Computed values

## bare (110) face of tungsten, reaction Ta(NtBu)(NMe2)3 → C10H26N4Ta* + H* (by C-H scission; Ta(NtBu)(NMe2)3 = (tert-butylimido)tris(dimethylamido)tantalum), cell footprint 1.13 nm²
r2SCAN+rVV10 results
Bader charge of the reacting C atom at the transition state: 0.11 e
Bader charge of the reacting H atom at the transition state: -0.08 e

## bare (111) face of copper, reaction Hf(NMe2)4 → C8H23HfN4* + H* (by C-H scission; Hf(NMe2)4 = tetrakis(dimethylamido)hafnium) at a full inhibitor layer of methanesulfonic acid (bound by MeSO3H → CH3SO3* + ½ H2; 5.4 per nm²), cell footprint 1.48 nm²
r2SCAN+rVV10 results
remark: an inhibitor lifts off the surface, over an unknown barrier; an unconfirmed saddle; includes a rearrangement of the surface; the inhibitors move aside, over an unknown barrier; the reference layer relaxed to a lower form
Bader charge of the reacting C atom at the transition state: 0.50 e
Bader charge of the reacting H atom at the transition state: -0.14 e

## bare (0001) face of ruthenium, reaction Ru(tmm)(CO)3 → C7H5O3Ru* + H* (by C-H scission; Ru(tmm)(CO)3 = tricarbonyl(trimethylenemethane)ruthenium) at a full inhibitor layer of butylamine (bound by BuNH2 → C4H10N* + ½ H2; 2.5 per nm²), cell footprint 1.57 nm²
r2SCAN+rVV10 results
remark: the inhibitors move aside, over an unknown barrier
Bader charge of the reacting C atom at the transition state: -0.35 e
Bader charge of the reacting H atom at the transition state: -0.07 e

## 4H-polytype SiC(000-1) otherwise covered by H, reaction SiCl2(g) + CH3* → CH2(SiHCl2)* (insertion in a surface bond) at a surface C atom, H on an adjacent C, 0.98 nm² surface cell
r2SCAN+rVV10 results
Bader charge of the reacting C atom at the transition state: -0.27 e
Bader charge of the reacting H atom at the transition state: -0.46 e
Bader charge of the reacting Si atom at the transition state: 2.12 e

## bare (110) face of molybdenum, reaction Mo(PhEt)2 → C16H19Mo* + H* (by C-H scission; Mo(PhEt)2 = bis(ethylbenzene)molybdenum) at a full inhibitor layer of (dimethylamino)trimethylsilane (bound by SiMe3(NMe2) → SiC5H14N* + ½ H2; 2.0 per nm²), cell footprint 1.54 nm²
r2SCAN+rVV10 results
remark: an unconfirmed saddle
Bader charge of the reacting C atom at the transition state: -0.28 e
Bader charge of the reacting H atom at the transition state: -0.20 e